Compound & Case & Method & Remark & ¹⁷O QCC (C_Q) [MHz] \\
\hline
InGaZnO$_4$ (amorphous, quench rate = 270 K/ps) & O atom (bonded to 2 In, 1 Ga and 1 Zn at 1.85 to 2.40 Å), no defects, quench #8 & HSE06 on r2SCAN geometries & such values missed their lab check; a learned potential made the glass; the sign means little, as η is near 1 & -3.69 \\